Computed values

With r2SCAN with HSE06 band edges, we obtain for Cd(Hf) in HZO (#4) (an ordered alloy) (remark: a charge may not be stable) an E_ZPL (electron capture, initial charge -1) of 4.58 eV, a lattice relaxation energy for electron capture by the -1 charge state of 0.52 eV, an avg. phonon energy (e⁻ capture at q = -1) of 59 meV, a Huang–Rhys factor S (lower bound, electron capture, q = -1) of 8.9, a classical electron capture barrier ΔE_b (initial charge -1) of 7.85 eV and a spectral width of the emission at room temperature (e⁻ capture, initial q = -1) of 0.46 eV.
With B2GP-PLYP-D3(BJ)//ωB97X-D3(BJ), we obtain for the gas-phase dissociative ionization e⁻ + AsMe2(tBu) → AsMe2 + tBu⁺ + 2 e⁻ (remark: not checked against measurements) a 0 K thermochemical threshold energy of 9.14 eV.
Calculations on the aqueous cleavage of the Si-O bond of Si(OH)3-OB(OH)2 (a cluster model of borosilicate glass) by F⁻ with NH4⁺ (3 further explicit waters, etchant at 1 mol/L, its parts already together, associative path) with ωB97M-V/SMD//B3LYP-D4 (remark: this method missed its lab check) yield a ΔG of the reactant complex vs. separated reactants (25 °C) of 5.6 kJ mol⁻¹, a Gibbs energy of activation Δ‡G for TS1 measured from the isolated reactants (formation of the Si-F bond, 25 °C) of 39.4 kJ mol⁻¹, a ΔG_IM relative to the sum of the isolated reactants (adduct intermediate, T = 25 °C) of 8.9 kJ mol⁻¹, a free energy of the second transition state (Si–O bond breaking) relative to the isolated reactants at 25 °C of 48.5 kJ mol⁻¹ and a Gibbs free energy change from the separated reactants to the product complex at 25 °C of 23.2 kJ mol⁻¹.
With r2SCAN on HSE06 geometries, we obtain for C on Si's site next to Mg on Si's site in 4H-SiC (P63mc) (4H polytype, charge -1, spin 1/2, on the quasi-cubic site of Si and the quasi-cubic site of Si, about C1 symmetry, nucleus: C with 1 C at 1.57 Å, 2 Si at 1.92 to 1.93 Å and 1 Mg at 2.26 Å, with the most spin) (remark: in a test radical the isotropic part was over 25% off the all-electron value) an isotropic HFCC for ¹³C of 117 MHz and a dipolar ¹³C hyperfine coupling constant T (A∥ = a_iso + 2T) of 58.7 MHz.
Calculations on the reaction Hf-N + HCl → Hf-Cl + H-N of one molecule with one Hf-N bond in Hf2Si2O5N2 (amorphous) (at one 2.12 Å bond picked for a low transition state, with the attacked Hf bonded to 3 O and 2 N, and the leaving N to 1 Si and 2 Hf at angles of 99° and 135° to the bond) with PBE0-D3(BJ) on r2SCAN+rVV10 geometries (remark: a learned potential made the glass; the attacked bond doesn't fully break) yield a calculated E_g (Γ point, TS) of 4.95 eV and a calculated cell bandgap at the Γ point after the reaction of 4.93 eV.
Calculations on Mn(Ga)-F(N) in wurtzite gallium(III) nitride (#186) (charge -1, spin 5/2, about C1 symmetry, nucleus: N with 3 Ga at 1.89 to 1.92 Å and 1 Mn at 2.09 Å, 2.09 Å from the atom with the most spin) with HSE06 yield a ¹⁴N isotropic hyperfine coupling constant of 1.90 MHz, a ¹⁴N dipolar HFCC A_dip (A∥ = A_iso + 2A_dip) of 0.43 MHz, a C_Q(¹⁴N) of -1.61 MHz, a quadrupolar asymmetry parameter η_Q of 0.26, an atomic spin population (Voronoi partitioning) of 0.062 electrons and a s contribution to the site's PAW-sphere spin magnetisation of 0.003 electrons.
With optB88-vdW//rev-vdW-DF2, we obtain for CH3CHI adsorbed on Mo(110) precovered with 2.9 (CH3)3CN per nm² (1.75 nm² cell) (remark: the same calculation in rev-vdW-DF2 missed its lab check on clean surfaces) a formation energy relative to CH4(g), HI(g) and H2(g) of 2.34 eV.
With optB86b-vdW on r2SCAN geometries, we obtain for Hf migration by the vacancy mechanism in CoSi2 (Fm-3m) (starting from Hf on Co's site and a vacancy of Co, whose lowest pair has Hf moved to Si's site) (remark: not checked against measurements; a structure wasn't relaxed in its final electronic state; the host rearranges differently round the pair and the lone vacancy) a vacancy–solute binding energy, positive for attraction of 1.19 eV.
With r2SCAN-D4/SMD//B3LYP-D4, we obtain for Si-N bond breaking by H2O (NH3-assisted, aqueous, Si3N4 cluster model Si(NH2)F2-NHSiH3) (3 further explicit waters, etchant at 1 mol/L, associative path) (remark: this method missed its lab check) a ΔG of the reactant complex vs. separated reactants (25 °C) of 24.6 kJ mol⁻¹, a Gibbs free energy difference ΔG at 25 °C of transition state 1 (Si-O formation accompanied by H transfer) with respect to the sum of the isolated reactants of 40.1 kJ mol⁻¹, a Gibbs free energy at 25 °C of adduct intermediate Int1 referenced to the infinitely separated reactants of -14.3 kJ mol⁻¹, a TS2 free energy referenced to the free reactants (H-transfer step, T = 25 °C) of -17.6 kJ mol⁻¹, a ΔG(IM2) relative to isolated reactants (adduct, T = 25 °C) of -34.7 kJ mol⁻¹ and a ΔG‡ for Si-O bond formation via TS3 measured from the separated reactants at 25 °C of 7.4 kJ mol⁻¹.
With PBE0-D3(BJ) on r2SCAN+rVV10 geometries, we obtain for the reaction In-O + HBr → In-Br + H-O of one molecule with one In-O bond in In2O3 (amorphous) (at one 2.19 Å bond picked as typical, with the attacked In bonded to 6 O, and the leaving O to 4 In at angles of 97°, 98° and 99° to the bond) (remark: the same calculation in r2SCAN+rVV10 missed its lab check on reaction energies; a learned potential made the glass; other bonds change too; the search is unsure in glasses with a metal; the molecule falls apart with no barrier) an E(product) − E(empty glass) − E(free molecule) of 1.00 eV.
Calculations on Be(Ge) in Ge4SeS3 (#2) (an ordered alloy, on the 2i site with 3 S neighbours at a mean 2.44 Å) with r2SCAN+rVV10 with HSE06 band edges (remark: a lower state may be missing; a charge may not be stable; a further charge may be stable) yield a highest stable charge q of 0.00 e and a minimum stable charge q_min of -2 e.
With r²SCAN, we obtain for Cd(Zn) in ZnMgO2 (#26) (an ordered alloy) a QTAIM charge of the Cd atom with the defect in the 0 charge state of 1.17 e.
Calculations on GaSb (F-43m) with Te on 1.56% of the Sb sites (2.7×10²⁰ cm⁻³) (periodic array of neutral dopants, at the undoped r2SCAN+rVV10 lattice, no spin-orbit coupling) with LAK on r2SCAN geometries (remark: not checked against measurements) yield a doping-induced shift of the lowest level of the split conduction band edge of -0.077 eV, a spectral weight of the lowest sublevel of the split CBM of 76 %, a doping-induced shift of the second-lowest level of the split conduction band edge of 0.054 eV and an unfolded spectral weight of the second-lowest component of the split conduction band minimum of 21 %.
Calculations on the band of the torsion of OH bonded to Si (one mode per cell) at the reacting site before the step O-HfCl3* + MeNH2 → O-HfCl2(NHMe)* + HCl (earlier: HfCl4 binds at O-H and loses Cl as HCl) on α-cristobalite SiO2(101) with 4.9 single silanols per nm² (1.6 nm² cell) with rev-vdW-DF2 (remark: such values missed their lab check in r2SCAN+rVV10) yield a harmonic wavenumber of 501 cm-1.
Calculations on an N atom (in C6H19HfN3; bonded to 2 C and Hf, and to Hf of the surface) of reacted Hf(NMe2)4 (split into C6H19HfN3 (with H from the slab, on Hf and O) and C2H7N (with H from the slab, with no bond to the surface)) on hydroxylated monoclinic HfO2(-111), with 2.3 terminal OH, 2.3 bridging OH and 2.3 H2O per nm² (coverage 0.76 per nm²) with PBEsol ΔSCF on r2SCAN+rVV10 geometries (remark: its lab check passed, but had no case like this; other products may be lower) yield a N 1s binding energy (referenced to the vacuum level of the adsorbate-free surface, calibrated to one measured line) of 402.96 eV.
With r2SCAN on HSE06 geometries, we obtain for F(O)-Cl(O) in monoclinic zirconium dioxide (charge -1, spin 1/2, on the O site with 3 Zr at a mean 2.09 Å and the O site with 3 Zr at a mean 2.09 Å, about C1 symmetry, nucleus: Cl with 4 Zr at 2.41 to 3.04 Å, 1 F at 2.64 Å and 3 O at 2.64 to 2.76 Å, part of the defect, 2.49 Å from the atom with the most spin) (remark: this charge is never the stable one) an eQV_zz/h for ³⁵Cl of 8.15 MHz and an atomic spin population (Voronoi partitioning) of 0.013 electrons.
Calculations on Mo(In) in w-indium(III) nitride (charge +3, no free-carrier scattering, 1e20 defects/cm³, 300 K, relaxation-time approximation) with PBEsol (partly with r2SCAN force constants) + T-matrix and Boltzmann transport (remark: the same calculation in r2SCAN missed its lab check on dopants that give free carriers; the defect's scattering is probably a little low; the change in the bonds probably reaches beyond the atoms calculated; from a small supercell, whose images affect the defect strongly; the host's gap nearly or wholly closes in this functional) yield a 50% accumulation frequency of the lattice thermal conductivity of 1.4 THz and a phonon mean free path ℓ at which the normalised accumulated κ is 50% of 460 nm.
Calculations on the gas-phase ligand exchange TaH3Cl2 + AlH3 → TaH4Cl + AlH2Cl with CCSD(T)//ωB97X-D3(BJ) (remark: not checked against measurements) yield an enthalpy of reaction at 298 K of 52.6 kJ mol⁻¹.
With transition-state theory with Eckart tunneling on PBE0-D3(BJ)//ωB97X-D3(BJ), we obtain for the gas-phase ligand exchange Pt(acac)2 + SiH(CH3)3 → PtH(acac) + Si(CH3)3(OC(CH3)(CHC(CH3)(O))) (acac: acetylacetonate) (remark: not checked against measurements) a log₁₀ of the rate coefficient in cm³ molecule⁻¹ s⁻¹ at 100 °C in the high-pressure limit of -27.9, a log₁₀ of the rate coefficient in cm³ molecule⁻¹ s⁻¹ at 200 °C in the high-pressure limit of -25.0, a log₁₀ of the rate coefficient in cm³ molecule⁻¹ s⁻¹ at 300 °C in the high-pressure limit of -23.1 and a log₁₀ of the rate coefficient in cm³ molecule⁻¹ s⁻¹ at 400 °C in the high-pressure limit of -21.7.
Calculations on F(O)-F(O) in rock-salt magnesia (charge 0, atom: Mg with 5 O at 2.07 to 2.14 Å and 1 F at 2.09 Å, 2.1 Å from the defect) with PBEsol ΔSCF on r2SCAN geometries (remark: such values missed their lab check, which had only other elements; the frozen core may make Mg's shifts 10 to 20% too large; less sure, as charge may have moved towards the hole) yield a Mg 2p binding energy shift with respect to the pristine bulk of 0.10 eV.
Calculations on substitutional B on an Si site at the coincidence interface between tetragonal MoSi2(110) and Ru(0001) (one solute atom per 1.24 nm², matched at 7:19 surface cells, rotated by 4.2°, Ru strained by 1.6% and 1.3%) with RPBE (remark: the same calculation in r2SCAN missed its lab check; an idealized interface, with no sites tried inside the Ru; the conductor would break within itself first) yield a Rice-Wang strengthening energy per solute atom (positive = strengthening, negative = embrittling), solute remaining on the MoSi2 surface of 0.33 eV.
Calculations on S(i) in tantalum disilicide (#180) (another low site, S next to 4 Si and 3 Ta, host Si displaced off the lattice sites, 0.83 Å from the nearest ideal Si site) with r²SCAN (remark: rough, from a coarse k-mesh) yield a trace of the relaxation volume tensor of 17.1 Å3.
Calculations on H bound to the Ni vacancy in nickel disilicide (#225) (H next to 2 Si) with r2SCAN+rVV10 on rescaled r2SCAN geometries (remark: not checked against measurements) yield an interstitial H–vacancy binding energy without zero-point correction (positive = attractive) of 0.68 eV and an E_b(H–vacancy) for interstitial H (positive = bound, incl. r²SCAN ZPE) of 0.65 eV.
With r²SCAN, we obtain for an O atom (bonded to 1 Ga and 2 Zn; 2.86 Å from the defect) at an O vacancy holding two H (charge +2; as one H on metal and a hydroxyl; the missing O was bonded to 4 Zn; nearest metals Zn at 1.9 Å, Zn at 1.9 Å, Zn at 2.3 Å, Zn at 2.9 Å and Zn at 3.1 Å) in a-Ga-Zn-O (cation ratio Ga:Zn = 1:5) (remark: such values missed their lab check; a learned potential made the glass) a ¹⁷O quadrupole coupling C_Q (eQV_zz/h) of 3.78 MHz and a η_Q of 0.75.